| Compound | Symmetry | System | Theory | Mean atomic volume [Å³ per atom] |
|---|---|---|---|---|
| perfluoroethylene (C2F4) | P21/c, monoclinic | under 2 GPa | rev-vdW-DF2 | 10.9 |